PBEsol+D3(BJ) predicts that ordered SnS0.5Se1.5 (space group P2_1/m, No. 11) (remark: doubtful) has a harmonic average of the effective mass of holes over crystal directions of 0.551 m₀.